DFT results

Q: What does PBEsol give for the (001) facet of potassium mercury sulfide (KHgS) (C2/m, monoclinic) (21.3 Å thick)?
A: The theoretical minimum direct band gap is 1.163 eV.